Simulation summary

When Sn on the In site (Sn_{In}) in orthorhombic In2Ga4P3Sb3 (space group Pmm2) (1 in 4) is calculated with PBE+D3 (remark: doubtful), the density of states within about 0.4 eV of the Fermi level is 0.164 states/eV per atom.
We ran PET-MAD-S 1.6 (machine-learned potential) on trigonal Ge3Si (11-20) (space group P3m1) (9.9 Å film, hydrogen-capped) and found that its surface energy relative to the bulk and H2 molecules is 0.381 J/m².
We ran WC on hexagonal MnSb (11-20) (space group P6_3/mmc) (8.0 Å film) (remark: doubtful: it includes the strain energy of another functional's geometry) and found that its surface energy is 1.1 J/m2.
We ran HSE06+D3(BJ) on zinc-blende SnC (110) (3.6 Å film, hydrogen-capped) and found that its calculated smallest direct gap is 4.199 eV.
When Fe2P (P-62m) is measured, a = 5.864, c = 3.46 Å (C22 type, X-ray diffraction). We ran PBE on Fe2P (space group P-62m) and found that its lattice constant a is 5.801 Å and its lattice constant c is 3.430 Å.
When a sheet of CuI (space group P3m1) (4 layers) is calculated with PBE+D3(BJ), the electron effective mass is 0.27 m_e.
When monoclinic Al2GeSiO7 (010) (space group Cm) (7.8 Å film) is calculated with PBEsol, the mean distance to the nearest neighbour is 1.722 Å, the distance between the film's outermost nuclei is 6.897 Å and the shortest distance between two atoms is 1.600 Å.
We ran PBEsol on InGa (space group Pm-3m) and found that its density of states within about 0.2 eV of the Fermi level is 0.408 states/eV per atom and its mean Fermi velocity is 14.41 10⁵ m/s.
When a neutral vacancy on the Pd sublattice (V_{Pd}) (12-fold site) in monoclinic Pt3Pd2Ni3Si4 (space group Pm) (24-atom cell) is calculated with r²SCAN, the density of states within about 0.4 eV of the Fermi level is 0.225 states/eV per atom.
We ran TPSS on orthorhombic CsCNS (100) (space group Pnma) (4.1 Å film) (remark: doubtful: it includes the strain energy of another functional's geometry) and found that its surface energy is 0.0 J/m2.
When monoclinic Bi4Se5Te (space group C2/m) is calculated with PBE+D3, the formation energy is -0.4 eV/atom.
When the (100) surface of HfO2 (space group P42/nmc) (10.7 Å film) is calculated with PBEsol, the mean distance to the nearest neighbour is 2.016 Å, the distance between the film's outermost nuclei is 9.328 Å and the shortest distance between two atoms is 1.986 Å.
We ran PBE on CoCuAl2 (space group Pmn21) and found that its density of states within about 0.2 eV of the Fermi level is 0.464 states/eV per atom.
We ran PBEsol on a neutral vacancy on the Ni sublattice (V_{Ni}) in tetragonal CoNiSi4 (space group P4/mmm) (24-atom cell) and found that its density of states within about 0.4 eV of the Fermi level is 0.247 states/eV per atom.
When orthorhombic Ta2NbGe6 (001) (space group C222) (6.8 Å film) is calculated with PBEsol, the work function is 4.4 eV.
We ran optB88-vdW on a (0001) film of Ru (about 11 Å thick, with Mo for the outermost Ru) and found that its work function is 4.6 eV.
We ran PET-OMat-S+D3(BJ) (machine-learned potential) on a neutral native Zr interstitial (Zr_{i}) in tetragonal Hf3ZrO8 (space group P-4m2) (48-atom cell, from the pure elements) and found that its formation energy is 3.5 eV.
When Cl on the Se site (Cl_{Se}) (next to 3 Nb) in trigonal NbWS2Se2 (space group P3m1) (12.5% Cl) is calculated with vdW-DF-cx, the density of states within about 0.4 eV of the Fermi level is 0.298 states/eV per atom.
When Cl substituting for Se in TaSe2 (space group P63/mmc) (1 in 16) is calculated with PBE+D3(BJ), the substitution energy is -0.9 eV.
When the (11-20) surface of AlB2-type CaGa2 (space group P6/mmm) (4.3 Å film) is calculated with PBEsol (remark: doubtful: it includes the strain energy of another functional's geometry), the surface energy is 1.0 J/m2.
In the lab, CuBr (F-43m) shows a longitudinal speed of sound of 3.33 km/s (single crystal, low temperature, resonant Brillouin scattering) and a Debye temperature of 207 K (300 K). We ran LDA on γ-CuBr (space group F-43m) and found that its longitudinal speed of sound in a polycrystal is 3.662 km/s, its transverse speed of sound in a polycrystal is 1.359 km/s and its elastic Debye temperature is 165.7 K.
When tetragonal CsRbAu2 (space group P4/mmm) is calculated with PBE (remark: doubtful: it includes the strain energy of another functional's geometry), the energy of mixing from CsAu and RbAu in the Pm-3m structure is 5.122 meV/atom.
We ran r²SCAN on orthorhombic Cd3ZnTe3Se (space group Amm2) and found that its electron effective mass is 0.10 m_e.
We ran PBE on monoclinic PdNiSi2 (001) (space group P2_1) (4.6 Å film) and found that its work function is 4.7 eV.